Calculations on gaseous TiCpEt3 with PBE0-D3(BJ) yield a minimum Ti-C distance from the central atom to a ligand of 2.081 Å, a longest Ti–C distance from central atom to ligand of 2.372 Å, an IAO partial charge of the central Ti atom of 1.35 e and a net Bader charge on the Ti center of 1.88 e.
With PBE0-D3(BJ), we obtain for gaseous TiCp2Me2 a minimum Ti-C distance from the central atom to a ligand of 2.148 Å, a longest Ti–C distance from central atom to ligand of 2.410 Å, an IAO partial charge of the central Ti atom of 1.25 e and a net Bader charge on the Ti center of 1.82 e.
Calculations on gaseous Ti(C5Me5)(OMe)3 with PBE0-D3(BJ) yield a minimum Ti-C distance from the central atom to a ligand of 2.358 Å, a longest Ti–C distance from central atom to ligand of 2.402 Å, a minimum Ti-O distance from the central atom to a ligand of 1.796 Å, a longest Ti–O distance from central atom to ligand of 1.844 Å, an IAO partial charge of the central Ti atom of 1.42 e and a net Bader charge on the Ti center of 2.17 e.